Simulation summary

- ordered InSnI₀.₅Br₂.₅ (space group Cm): r²SCAN+SOC formation energy from the elements -0.84 eV atom⁻¹
- intermetallic MgNi₃Ag₂ (space group P3̄m1): RPA@r²SCAN formation energy from the elements 0.12 eV atom⁻¹
- Mg3ZrRh4 (space group P4/mmm): r²SCAN+rVV10 formation energy from the elements -0.69 eV atom⁻¹
- gold copper indium oxide (AuCuIn₂O₄) (space group P6̄m2): LAK formation energy from the elements -1.46 eV atom⁻¹
- ordered Hf₁.₅Zr₀.₅NbN₃ (space group P6̄m2): SCAN (remark: doubtful: it includes the strain energy of another functional's geometry) formation energy from the elements -1.66 eV atom⁻¹
- ordered Al₀.₅In₀.₅P₀.₇₅Sb₀.₂₅ (space group Pmm2): r²SCAN formation energy from the elements -0.43 eV atom⁻¹
- tantalum gold silicide (Ta₂AuSi) (space group P4/mmm): GGA-PBEsol formation energy from the elements -0.23 eV atom⁻¹
- intermetallic CuAgBi (space group P6₃mc): HSE formation energy from the elements 0.17 eV atom⁻¹
- Mo₃S₅Se (space group Cm): HSE (remark: doubtful: it includes the strain energy of another functional's geometry) formation energy from the elements -0.65 eV atom⁻¹
- lutetium rhodium fluoride (LuRhF₆) (space group R3̄): r²SCAN+SOC formation energy from the elements -3.05 eV atom⁻¹
- Y3PdLiAg (space group I4/mmm): GGA-PBEsol formation energy from the elements -0.38 eV atom⁻¹
- intermetallic HfRh (space group Pmma): HSE formation energy from the elements -1.00 eV atom⁻¹; vs experiment: HfRh (phase not stated): formation enthalpy -191.6 kJ/mol (calorimeter at 1400 K, high-temperature mixing calorimetry)